Calculations on an O vacancy occupied by a single H atom in amorphous In-Ga-Zn-O (In:Ga:Zn = 3:1:1) (21 potential electron traps sampled, Fermi level at the conduction band bottom) with DD-PBE0 (remark: a learned potential made the glass; not checked against measurements) yield a share of sites whose stable charge is +1 of 100 %. With r2SCAN meta-GGA, we obtain for H_i in a-In-Si-O (In:Si = 5:1) (18 potential electron traps sampled, Fermi level at the conduction band bottom) (remark: a learned potential made the glass; not checked against measurements) a share of sites whose stable charge is +1 of 100 %. Calculations on an O vacancy holding one H in amorphous In-Ga oxide (In:Ga = 2:1) (18 sampled sites that can trap electrons, Fermi level at the conduction band minimum) with HSE06 hybrid DFT (remark: a learned potential made the glass; not checked against measurements) yield a share of sites whose stable charge is +1 of 100 %. Calculations on an O vacancy occupied by a single H atom in amorphous In-Ga-Sn-O (In:Ga:Sn = 1:1:1) (6 potential electron traps sampled, Fermi level at the conduction band bottom) with HISS (remark: a learned potential made the glass; not checked against measurements) yield a share of sites whose stable charge is +1 of 83 % and a share of sites whose stable charge is -1 of 17 %.